DFT results

CdO (space group Fm-3m), -1% biaxial strain in the (001) plane by vdW-DF3-opt1 → density of states within about 0.2 eV of the Fermi energy 0.190 states/eV per atom, mean Fermi speed 2.309 10⁵ m/s
octahydridosilsesquioxane (Si2O3H2) (space group R-3) by TM → energy at which optical absorption first reaches 10 per micrometre 7.151 eV, reflectivity at 589 nm 5.184 %, n(589 nm) 1.590, optical constant k at λ = 589 nm 0.000, n(193 nm) 1.890, optical constant k at λ = 193 nm 0.001
V7Mo (space group P4/mmm) by PET-OMAD-S (machine-learned potential) → min. optical phonon freq. at Γ (imag. as negative) 129.7 cm⁻¹
α′-Ag3In (space group Pm-3m), +2.4% uniaxial strain along [110], other dimensions held by vdW-DF-cx → density of states within about 0.2 eV of the Fermi energy 0.303 states/eV per atom, mean Fermi speed 12.17 10⁵ m/s, energy difference ΔE with respect to the unstrained lattice 4.512 meV/atom, longitudinal stress in uniaxial tension (+) or compression (−) 3.082 GPa
Al8GaInAs4P6 (space group Pm) by PBEsol → optical constant k at λ = 193 nm 2.675
AlCd4Ca5 (space group P4/mmm) by PET-OMAD-S (machine-learned potential) → ΔHf -0.34 eV per atom
ScNaAs2O7 (space group C2), under biaxial strain of +2% in the (001) plane, other dimensions fixed by r²SCAN → energy difference ΔE with respect to the unstrained lattice 6.003 meV/atom, mean in-plane stress σ∥ (positive = tensile) 3.907 GPa
Mo3NbSe6Te2 (space group P3m1) by r²SCAN+D3(BJ) → density of states within about 0.4 eV of the Fermi energy 0.263 states/eV per atom
CuCo5MoTa (space group P4/mmm) by PBEsol → stiffness matrix element C13 207.8 GPa, stiffness matrix element C33 399.6 GPa, stiffness matrix element C44 164.3 GPa, largest single-site spin moment (m_max) 0.218 μ_B, Poisson's ratio νH in the Hill approximation 0.282, polycrystalline longitudinal sound velocity 6.244 km s⁻¹
Ti2Al2BaO8 (space group P-3) by HSE06 (remark: doubtful: it includes the strain energy of another functional's geometry) → ΔHf -3.24 eV per atom
Pb3Sb2O8 (space group C2/m), under biaxial strain of +3% in the (001) plane, other dimensions fixed by LDA → conduction-band effective mass 0.37 mₑ
Sn2Cu2Sr3 (space group Immm) by AM05 → density of states within about 0.2 eV of the Fermi energy 0.647 states/eV per atom
RuNb3Hf2N6 (space group Amm2) by HSE06 → calculated Eg 0.00 eV
KPF6 (space group R-3), shear strain of +1.8% between the [0001] and [11-20] directions by r²SCAN → average nearest-neighbor distance 1.771 Å, d_min(F–first shell) 1.617 Å, longest center-to-vertex distance in the F coordination polyhedron 1.618 Å
Al2PAs (space group Pmn21), uniaxial strain ε = -2.4% along [010] by vdW-DF-cx → hole eff. mass (directional harmonic avg.) 0.397 mₑ
laitakarite (Bi4Se3) (space group R-3m), uniaxial strain ε = -1.2% along [0001] by rVV10 → energy difference ΔE with respect to the unstrained lattice 0.419 meV/atom, longitudinal stress in uniaxial tension (+) or compression (−) -0.355 GPa
Zn5CaSe6 (space group C2/m) by PET-OMat-S (machine-learned potential) → min. optical phonon freq. at Γ (imag. as negative) -35.47 cm⁻¹
PtPdMn4 (space group Amm2) by PBEsol (remark: doubtful) → magnetic moment 0.07 μB/atom
C2N4O4S3 (space group C2/c), -3% biaxial strain parallel to (001) by HSE06+D3 → longest center-to-vertex distance in the N coordination polyhedron 1.562 Å, out-of-plane strain normal to (001) 1.854 %
Mg8SeTe7 (space group Fmm2), +1.5% biaxial strain in the (100) plane, other dimensions held by DD-RSH-CAM → calculated Eg 3.33 eV
PdAu2In6 (space group C2/m), Immm order by PET-OMat-S (machine-learned potential) → volume per atom 24.0 Å3/atom
KRbCs4P2 (space group P-62m) by r²SCAN → ΔHf -0.31 eV per atom
Zn3Hg2Se2STe2 (space group P1), P1 ordering, 59% unlike pairs by Stillinger-Weber (force field) → B0 65 GPa
HfTa3W4 (space group P4/mmm) by PET-OMat-S (machine-learned potential) → VRH shear modulus G 54.37 GPa, polycrystalline Young's modulus (Hill) 150.4 GPa, stiffness matrix element C11 284.6 GPa, stiffness matrix element C12 186.6 GPa, stiffness matrix element C13 171.6 GPa, stiffness matrix element C33 294.8 GPa
Mn2CdGeO6 (space group R3) by r²SCAN → magnetic moment 0.20 μB/atom
AuCu5Co4Hf6 (space group Amm2) by LDA → density of states within about 0.4 eV of the Fermi energy 0.710 states/eV per atom
Bi2Ca2RbCs (space group P4mm) by PBEsol (remark: without LO-TO splitting) → highest Γ-point phonon frequency 184 cm⁻¹
Ag5Zn4 (space group I4/mmm) by r²SCAN → density of states within about 0.2 eV of the Fermi energy 0.250 states/eV per atom
Al3Co4Nb (space group I4/mmm), +1% biaxial strain parallel to (001) by MACE-MPA-0 (machine-learned potential) → volume per atom 12.5 Å3/atom
MgO (space group Pm-3m), at 16 GPa by HSE06+BSE → RI at 589 nm (incl. excitons) 1.901 [experiment: MgO (fcc, Fm-3m) at ambient pressure: refractive index = 1.736 (at 589 nm)]
Ga5Al2P4Sb3 (space group R3m), -1.2% biaxial strain in the (10-10) plane by r²SCAN → calculated Eg 0.00 eV
thiourea (CH4N2S) (space group Pnma), under 2 GPa pressure by rVV10 → conduction-band effective mass 1.42 mₑ